When keatite (silica) is calculated with r²SCAN, the cell length a is 7.517 Å and the c-axis lattice parameter is 8.855 Å. In the lab, it shows a = 7.464, c = 8.62 Å (keatite).
When a tetragonal Au2Yb(110) slab (I4/mmm, No. 139) (5.2 Å thick film) is calculated with SG4 (remark: doubtful: it includes the strain energy of another functional's geometry), the surface energy σ is 0.75 J m⁻².